Calculated properties

Compound & Space group & System & Method & Remark & Result \\
\hline
GeSi$_3$ & #156 & +2% biaxial strain in (10$\bar{1}$0), no Poisson relaxation & LDA & - & elastic strain energy 10.49 meV atom⁻¹; average in-plane normal stress (+ tensile, − compressive) 4.111 GPa \\
ZnHgSTe & #156 & +1.5% biaxial strain in (0001), no Poisson relaxation & r²SCAN & - & elastic strain energy 4.380 meV atom⁻¹; average in-plane normal stress (+ tensile, − compressive) 1.728 GPa \\
MnCoLi$_6$N$_4$ & #23 & biaxially strained by -1.5% in the (001) plane & PET-OMat-S (machine-learned potential) & - & elastic strain energy 3.415 meV atom⁻¹; average in-plane normal stress (+ tensile, − compressive) -4.109 GPa \\
Hg5Se4Te & I-4m2 & +1% uniaxial strain along [100] & MACE-MPA-0 (machine-learned potential) & - & elastic strain energy 0.381 meV atom⁻¹; uniaxial stress σ (positive in tension) 0.379 GPa \\
In4PAs2Sb & Amm2 & +4.5% shear strain between [001] and [100] & GGA-PBEsol & - & elastic strain energy 5.976 meV atom⁻¹; shearing stress (τ) 1.478 GPa \\
Cd7HgS8 & Cm & -2% biaxial strain in the (010) plane & CHGNet 0.3.0+D3(BJ) (machine-learned potential) & - & elastic strain energy 3.119 meV atom⁻¹; average in-plane normal stress (+ tensile, − compressive) -0.882 GPa \\
CuBiSeO & #129 & biaxially strained by -1% in the (110) plane & GGA-PBEsol & - & elastic strain energy 1.661 meV atom⁻¹; average in-plane normal stress (+ tensile, − compressive) -1.462 GPa \\
Sn2Si4CGe5 & P1 & +4.5% shear strain between [001] and [010] & GGA-PBE & doubtful: it relaxed to a cell whose proportions differ from the given one's by over 8% & elastic strain energy 6.667 meV atom⁻¹; shearing stress (τ) 2.130 GPa \\
InTaScC & #186 & biaxially strained by -1.6% in the (0001) plane & PET-OMAD-S (machine-learned potential) & - & elastic strain energy 6.695 meV atom⁻¹; average in-plane normal stress (+ tensile, − compressive) -4.234 GPa \\
Sr2TiSnO6 & P4/m & -0.75% biaxial strain in the (110) plane & PET-OMat-S (machine-learned potential) & - & elastic strain energy 1.511 meV atom⁻¹; average in-plane normal stress (+ tensile, − compressive) -2.490 GPa \\
SnSe & - & nanosheet, biaxial strain ε$_∥$ = +1.5% & MACE-MPA-0 (machine-learned potential) & - & elastic strain energy 3.234 meV atom⁻¹; average in-plane stress σ$_{2D}$ (+ tensile, − compressive) 0.711 N/m \\
Al$_4$CuRu & #123 & applied [100]–[001] shear of +4.5% & PET-OMAD-S (machine-learned potential) & - & elastic strain energy 5.379 meV atom⁻¹; shearing stress (τ) 2.350 GPa \\
ScY$_2$LaO$_6$ & #146 & uniaxially strained by -2% along [11$\bar{2}$0] & MACE-MPA-0 (machine-learned potential) & - & elastic strain energy 3.030 meV atom⁻¹; uniaxial stress σ (positive in tension) -3.255 GPa \\
TaRb$_3$O$_8$ & #121 & uniaxially strained by +1.2% along [100] & PET-MAD-S 1.6 (machine-learned potential) & - & elastic strain energy 0.534 meV atom⁻¹; uniaxial stress σ (positive in tension) 0.843 GPa \\
NiRb$_2$F$_6$ & #225 & +3% biaxial strain in (001), no Poisson relaxation & PET-OMat-S+D3(BJ) (machine-learned potential) & - & elastic strain energy 4.161 meV atom⁻¹; average in-plane normal stress (+ tensile, − compressive) 1.232 GPa \\
TiSi$_2$O$_6$ & #21 & applied [001]–[100] shear of +1.5% & LDA & - & elastic strain energy -0.205 meV atom⁻¹; shearing stress (τ) -0.150 GPa \\